Computed values

- orthorhombic ScAu2Sn (#63): r2SCAN reflectivity (450 nm) 58 %, reflectivity (550 nm) 59 %, reflectivity (633 nm) 62 %, reflectivity (650 nm) 62 %
- monoclinic Ti5Nb2 (#15): r2SCAN reflectivity (450 nm) 58 %, reflectivity (550 nm) 59 %, reflectivity (633 nm) 60 %, reflectivity (650 nm) 60 %